Q: What does HSE06 give for substitutional P on the Se site in freestanding 1T-ZrSe2 monolayer?
A: The most stable charge state for EF at midgap is -1 e, the upper end of the range of stable charges is 1 e and the most negative stable charge state is -1 e.

Task: estimate the r2SCAN result for Gd-doped wurtzite AlN with Gd on 33.3% of cation sites (σ = 0, monodomain, single SQS configuration, Al32Gd16N48) (remark: not checked against measurements).
Answer: piezoelectric stress constant e33 1.75 C/m2, piezoelectric stress constant e31 -0.75 C/m2, piezoelectric stress constant e15 -0.44 C/m2 and e31,f -1.61 C/m2

Q: What does r2SCAN give for cerium at the zirconium position in ordered Hf0.5Zr0.5O2 [P21] (ordered alloy)?
A: The N_unpaired (q = 0) is 0.0, the N_unpaired (q = -1) is 1 and the m_loc(Ce), q = -1, PAW-sphere projection is 0.92 μB.

Task: estimate the PBEsol result for a random distribution of Al on the Mo sublattice of dimolybdenum nitride [I41/amd] (12.0 defects per 100 lattice sites, i.e. 18% of the Mo sublattice) (remark: the perfect host distorts too; even the perfect host changes shape in PBEsol, so it may not keep this structure).
Answer: minimum Al–Al nearest-neighbor distance 2.80 Å, minimum Al–N nearest-neighbor distance 1.93 Å, minimum Al–Mo nearest-neighbor distance 2.63 Å, minimum N–N nearest-neighbor distance 2.63 Å, minimum N–Mo nearest-neighbor distance 2.04 Å and minimum Mo–Mo nearest-neighbor distance 2.54 Å

Task: estimate the r2SCAN result for oxygen at the fluorine position next to interstitial hydrogen in fluorite calcium fluoride (charge 0, C3v symmetry, local vibrational mode: the 2nd highest of 2, a bend or wag of H across its bond to O, 2-fold degenerate).
Answer: harmonic vibrational wavenumber 803 cm-1, harmonic vibrational frequency ω calculated with the smaller number of displacements used for comparing DFT functionals 805 cm-1 and harmonic frequency with the defect's H replaced by D 583 cm-1

Task: estimate the LC-ωPBE-D3(BJ)/SMD//B3LYP-D4 result for Ge-Si bond oxidation in SiGe (modeled as a GeH2(SiH3)-SiH3 cluster) by peracetic acid (PAA) in aqueous solution (3 extra explicit waters, c(etchant) = 1 mol/L, oxidation in one step) (remark: this method missed its lab check; ωB97M-V's barriers for Ge and SiGe are far above those from measured etch rates).
Answer: ΔG‡ at 25 °C (maximum rise in G from the reactants or any prior minimum) 129.2 kJ mol⁻¹ and log10(k_Eyring/s⁻¹) per bond at 25 °C with 1 mol/L etchant -9.8

Task: estimate the r2SCAN result for Bi-doped Ge (Fd-3m, 8.1×10²⁰ cm⁻³, 1.85 at.% substitutional Bi) (periodic neutral impurities, r2SCAN lattice of the undoped host, spin-orbit coupling neglected, conduction band minimum taken at the L point) (remark: not checked against measurements).
Answer: ratio of free-electron concentration to dopant concentration 1

Q: What does ωB97M-V//ωB97X-D3(BJ) give for the gas-phase dissociation MoCl2(NCMe)2⁺ → MoCl(NCMe)2⁺ + Cl (NCMe: acetonitrile) (remark: not checked against measurements)?
A: The ΔE of dissociation at 0 K is 3.45 eV.

Q: What does r2SCAN give for tungsten at the yttrium position in Al3YN4 [Cm] (ordered alloy) (remark: the spin is unsure)?
A: The N_unpaired (q = +3) is 0.0, the N_unpaired (q = +2) is 1, the N_unpaired (q = +1) is 2, the N_unpaired (q = 0) is 1, the m_loc(W), q = +2, PAW-sphere projection is 0.77 μB and the m_loc(W), q = +1, PAW-sphere projection is 1.31 μB.

Task: estimate the rev-vdW-DF2//r2SCAN+rVV10 result for an inhibitor layer of iodoethane (bound by EtI → C2H4* + I* + ½ H2) on clean ruthenium (0001) surface (cell footprint 1.57 nm²) (remark: r2SCAN+rVV10 missed its lab check on layers' densities and losses; the first product reacted further).
Answer: saturated surface coverage, with filling stopped when sites run out or the energy gain per further molecule is more than 1.9 eV below that of the first 2.5 molecules per nm²

Q: What does HSE06 give for a substitutional magnesium impurity in diamond cubic silicon (net magnetization 2 μB (q = 0), 1 μB (q = -1)) (remark: the spin is unsure)?
A: The (0/−) defect level above the top of the valence band is 0.46 eV and the (0/−) defect level below the bottom of the conduction band is 0.68 eV.

Task: estimate the r2SCAN result for an In atom (bonded to 5 O at 2.03 to 2.39 Å) in a-InGaO (In:Ga = 2:1) (pristine structure from quench run 1) (remark: such values missed their lab check, which had only other elements; a learned potential made the glass).
Answer: ¹¹⁵In NQCC (C_Q) -191 MHz and asymmetry parameter η of the electric field gradient tensor 0.26